Simulation summary

ZrWGe (Pnma), (001) surface, 12.4 Å film by HSE06 => calculated bandgap energy 0.00 eV
AlBN2 (R3m), (11-20) surface, 8.5 Å film by GW (G0W0 from r2SCAN) => calculated bandgap energy 4.48 eV
MnNi6Cd (P4/mmm) by PBEsol+DMFT => calculated bandgap energy 0.00 eV
ordered Cs0.5K0.5C(010) (Pnma), 11.7 Å film by r2SCAN => calculated bandgap energy 3.07 eV
Au3Sb2(010) (Pbam), 8.4 Å film by HSE06 => calculated bandgap energy 0.00 eV
MnFeHfSi2 (I-4m2), (100) surface, 5.5 Å film by PBEsol => calculated bandgap energy 0.00 eV
NaZnCdInS4 (Cm) by DD-r2SCANH => calculated bandgap energy 2.85 eV
Bi2SSe2(001) (Pnma), 11.5 Å film by HSE06 => calculated bandgap energy 1.83 eV
FeCoNi(110) (P4/mmm), 5.2 Å film by optPBE-vdW => calculated bandgap energy 0.00 eV
hafnium monosulfide(110) (I41md), 3.6 Å film by HSE06 => calculated bandgap energy 0.00 eV
CuSnSb2(110) (I-42d), 4.3 Å film by PBEsol => calculated bandgap energy 0.00 eV
NaSrBi, (10-10)-oriented film, about 7 Å thick (on the ordered crystal's own axes), with Ba for the outermost Sr by HISS+SOC => calculated bandgap energy 0.45 eV
RhIn2 (Fm-3m) by HSE06 => calculated bandgap energy 0.00 eV
TiTa2NbC4(110) (P4/mmm), 11.0 Å film by r2SCAN+SOC => calculated bandgap energy 0.00 eV
Ba2H2BrCl3 (Pm) by GW (G0W0 from HSE06) => calculated bandgap energy 7.83 eV
ScRh3(111) (Pm-3m), 9.0 Å film by r2SCAN+SOC => calculated bandgap energy 0.00 eV